DFT results

LiMn2F7 (C2/c)
functional: r2SCAN+U shifted to the HSE06 gap
calculated E_onset − Eg: 0.12 eV
ideal solar conversion efficiency of a 0.5 micron thick PV cell without phonon-assisted absorption: 1.5 %

CeEuAgTe2Se (Cmcm)
functional: r2SCAN+rVV10 shifted to the HSE06 gap
calculated E_onset − Eg: 0.25 eV
energy at which direct absorption first reaches 10 per micrometre: 1.82 eV
589 nm absorption coefficient due to k-conserving transitions: 7.9 per μm
ideal solar conversion efficiency of a 0.5 micron thick PV cell without phonon-assisted absorption: 24.7 %

tetragonal K4Os2OCl10 (I4/mmm)
functional: r2SCAN+rVV10 shifted to the HSE06 gap
calculated E_onset − Eg: 0.28 eV
589 nm absorption coefficient due to k-conserving transitions: 20 per μm
ideal solar conversion efficiency of a 0.5 micron thick PV cell without phonon-assisted absorption: 15.2 %

triclinic BaYMnSe4 (P-1)
functional: r2SCAN+rVV10 shifted to the HSE06 gap
calculated E_onset − Eg: 0.04 eV
589 nm absorption coefficient due to k-conserving transitions: 16 per μm

triclinic BaRh(SO4)2 (P-1)
functional: r2SCAN shifted to the HSE06 gap
calculated E_onset − Eg: 0.14 eV

triclinic Rb6Co3Cl14 (P1)
functional: r2SCAN+U+rVV10 shifted to the HSE06 gap
calculated E_onset − Eg: 0.43 eV
energy at which direct absorption first reaches 10 per micrometre: 3.04 eV
589 nm absorption coefficient due to k-conserving transitions: 2.2 per μm
ideal solar conversion efficiency of a 0.5 micron thick PV cell without phonon-assisted absorption: 17.1 %